Computed values

hydroxylated α-cristobalite SiO$_{2}$(101) (single silanols, 4.9 OH/nm²), C atom (in C6H19HfInN3O2; bonded to 3 H and N; 4.9 Å above the adsorbate-free surface's top heavy atom; one of 5 alike) of the adsorbed product of the step In-O-H* + Hf(NMe2)4 → In-O-Hf(NMe2)3* + HNMe2 (earlier: InMe3 binds at O-H and loses Me as CH4, then H2O replaces the grafted group's Me with OH, releasing CH4 (twice)), coverage 0.61 per nm² by r2SCAN ΔSCF on r2SCAN+rVV10 geometries (remark: not checked against measurements; the product may have lower forms) => core-level C 1s binding-energy shift (relative to C bonded to 3 H and N in gaseous Hf(NMe2)4) 0.84 eV, initial-state part of the C 1s shift (relative to C bonded to 3 H and N in gaseous Hf(NMe2)4) 1.31 eV, final-state (screening) part of the C 1s shift (relative to C bonded to 3 H and N in gaseous Hf(NMe2)4) -0.47 eV
Mo3 Si1 in Pm$\bar{3}$n, no. 223, oxygen trapped by the molybdenum vacancy by r2SCAN+rVV10 on rescaled r2SCAN geometries (remark: not checked against measurements) => log10 of the vacancies per host atom needed to trap half of the O (100 °C) -30.5, log10 of the vacancies per host atom needed to trap half of the O (400 °C) -17.2, log10 of the vacancies per host atom needed to trap half of the O (800 °C) -11.1
gaseous Se(iPr), name: isopropylselenium by ωB97M-V without VV10//ωB97X-D3(BJ) (remark: not checked against measurements) => mean static electronic polarizability 9.97 Å³
gas-phase dissociative ionization e⁻ + SH(NMe2) → SH⁺ + NMe2 + 2 e⁻ by ωB97M-V//ωB97X-D3(BJ) (remark: not checked against measurements) => thermochemical threshold energy at 0 K 12.92 eV
adsorbed HF on an unsupported WS$_{2}$ monolayer, coverage 0.72 per nm², intact by r2SCAN+rVV10 => net Bader charge on the adsorbate -0.03 e, vacuum level shift on adsorption 0.39 eV
gaseous Si(NH2)3, name: triamidosilicon by ωB97M-V//ωB97X-D3(BJ) (remark: not checked against measurements) => vertical ionization energy 6.66 eV, adiabatic ionization energy 5.23 eV, vertical electron affinity 0.19 eV, adiabatic electron affinity 0.81 eV, anion vertical detachment energy 1.50 eV
unsupported (101) nanosheet comprising 6 cationic layers of t-Hf$_{0.5}$Zr$_{0.5}$O$_{2}$ (P42/nmc), indexed on a 3.6 × 3.6 × 5.2 Å cell, Hf and Zr in alternate planes, bare by r2SCAN on r2SCAN+rVV10 geometries (remark: not checked against measurements) => surface energy (mean of both faces) 1.28 J/m², energy relative to the bulk monoclinic (P21/c) phase 413.6 meV per cation, energy of the crystal that it was cut from relative to the bulk monoclinic (P21/c) phase 114.1 meV per cation, magnitude of the difference between its faces' vacuum levels 0.02 eV
isolated system of one neutral rubidium atom and one neutral gold atom, lowest electronic state found, relative to the separate atoms by scalar-relativistic CCSD(T) (remark: not checked against measurements) => interaction energy (0.5 Å apart) 3430.6 eV, interaction energy (0.6 Å apart) 1839.5 eV, interaction energy (0.7 Å apart) 1070.6 eV, interaction energy (0.8 Å apart) 648.6 eV, interaction energy (0.9 Å apart) 397.7 eV, interaction energy (1 Å apart) 246.9 eV
nickel cluster (n = 4) on a bare MgO(100) substrate, unreacted with the surface by HSE06+D3(BJ)//r2SCAN+rVV10 (remark: the same calculation in r2SCAN+rVV10 missed its lab check; the program warned about an electronic state) => energy of the heaped or upright form less the flat-lying form 0.19 eV
La1 Mo6 S8 in R$\bar{3}$, no. 148, r2SCAN structure by HSE06 hybrid DFT => mean Fermi velocity 1.90 ×10⁵ m/s
Y,Sc-codoped polar orthorhombic (Pca2_1) Hf$_{0.5}$Zr$_{0.5}$O$_{2}$ with Y on 6.25% and Sc on 6.25% of the cation sites and compensating vacancies on 3.12% of the O sites, stress-free, one quasi-random Hf14Zr14Y2Sc2O62 cell, single domain, axis 1 the long one and 3 along the polarization as counted from fluorite by DFT (PBEsol) (remark: not checked against measurements; the polar phase is strongly distorted) => piezoelectric constant d31 21.2 pm/V, piezoelectric constant d32 -7.3 pm/V, piezoelectric constant d15 8.6 pm/V, piezoelectric constant d24 30.8 pm/V
the gas-phase dissociation tBuCl → tBu + Cl, parent molecule: tert-butyl chloride by CCSD(T)//ωB97X-D3(BJ) (remark: not checked against measurements) => bond dissociation energy at 0 K 3.61 eV
the gas-phase ion-pair formation e⁻ + SiFBrI2 → SiFBrI⁺ + I⁻ + e⁻ by B2GP-PLYP-D3(BJ)//ωB97X-D3(BJ) (remark: not checked against measurements) => thermochemical threshold energy at 0 K 7.80 eV
homogeneous gas-phase silylation step NbF$_{5}$ + SiH$_{2}$Cl$_{2}$ → Nb(SiHCl$_{2}$)F$_{4}$ + HF by ωB97X-D3(BJ) => reaction entropy at 298 K and 1 bar 0.0 J/(mol K), zero-point contribution to the reaction enthalpy -2.0 kJ/mol
ionization of the monoanion [WO$_{2}$(C$_{3}$H$_{2}$O$_{4}$)(OH)(H$_{2}$O)]⁻ to the dianion [WO$_{2}$(C$_{3}$H$_{2}$O$_{4}$)(OH)$_{2}$]²⁻ and H⁺ in aqueous media, ligand, in any protonation state: malonate by ωB97M-V/C-PCM//B3LYP-D4 with no outer waters and a literature proton hydration energy (remark: the same calculation in ωB97M-V/SMD missed its lab check) => pKa at 25 °C 5.8
CH2OH adsorbed on Ir(111) precovered with 13.6 F per nm², 1.03 nm² cell by RPBE//rev-vdW-DF2 (remark: the same calculation in rev-vdW-DF2 missed its lab check on clean surfaces) => formation energy (against CH4(g), H2O(g) and H2(g)) 1.01 eV, change in adsorption energy from the clean surface (positive if weaker) -0.60 eV